First-principles data

Task: estimate the PBEsol on HSE06 geometries result for an Au-on-Hf substitution in monoclinic hafnium dioxide (charge -2, spin 1/2, about C1 symmetry, nucleus: Au with 4 O at 2.06 to 2.23 Å, part of the defect and with the most spin) (remark: transition-metal guests' couplings missed their lab check; the orbital term is left out, and may be large).
Answer: A_iso(¹⁹⁷Au) -124 MHz and gold-197 anisotropic hf parameter b (A∥ = a + 2b) -23.0 MHz

Q: What does r2SCAN on HSE06 geometries give for a substitutional Au impurity paired with a substitutional B impurity in elemental silicon (charge +1, spin 1/2, about C3v symmetry, nucleus: Au with 1 B at 2.23 Å and 3 Si at 2.51 Å, part of the defect, 2.23 Å from the atom with the most spin) (remark: transition-metal guests' couplings missed their lab check; sensitive to the k-mesh)?
A: The A_iso(¹⁹⁷Au) is 74.9 MHz and the gold-197 anisotropic hf parameter b (A∥ = a + 2b) is 15.3 MHz.